Computed values

derived from HSE06, and from the study of doping limits (r2SCAN, against HSE06's band edges) predicts that Al4Si13C15PN3 (P3) has a span between the two doping limits of 1.03 eV. DFT-r2SCAN predicts that a dilute O solute in LaHfN2 (R-3m) has a heat of solution of O on N's site of -6.29 eV, a heat of solution of O on N's site at saturation of 0.23 eV and a change of volume by one atom of O on N's site of -2.8 Å³. DFT-HSE06 gives NaLaTe2 (R-3m) a calculated least direct gap of 2.81 eV and a calculated band gap with spin-orbit coupling of 1.76 eV. DFT-r2SCAN gives trigonal Gd2RuO6 (#147) a formation energy of -2.52 eV per atom. vdW-DF3-opt2 predicts that monoclinic BaSbTe2F (#11) has a net magnetic moment of 0.00 μB per atom. DFT-r2SCAN predicts that the monoclinic Co2GeSi (110) surface (#4) (ISPIN = 1) has a surface energy of 1.67 J/m². DFT-HSE06 predicts that orthorhombic Mg2BeTe3 (#36) (carriers: holes) has a hole mass in HSE06, in the lightest direction of 0.74 mₑ, a hole mass in HSE06, in the heaviest direction of 0.89 mₑ, an assured density-of-states mass of the holes in HSE06 of 0.97 mₑ, a complexity factor of the holes in HSE06 of 1.3, an assured complexity factor of the holes in HSE06 of 1.3 and a least vertical distance from the holes' band to the next, near its edge, in HSE06 of 0.01 eV. r2SCAN+rVV10 predicts that the (001) surface of Lu4In2Se7 (P21/m) has an ionization potential of 5.54 eV. DFT-HSE06 predicts that orthorhombic TlAuTe2 (#63) has a volume of 39.5 Å³ per atom. DFT-r2SCAN predicts that orthorhombic SrGa2SeS3 (#70) has a formation energy of -1.34 eV per atom. DFT-r2SCAN predicts that monoclinic Co4GeP3 (#11) has a density of 7.17 g/cm³, an energy above competing phases of 2 meV/atom, a cohesive energy of 4.56 eV/atom and a states at Fermi level of 0.30 per eV per atom. DFT-r2SCAN gives tetragonal ZrTa4S (#129) a bulk modulus of 123 GPa.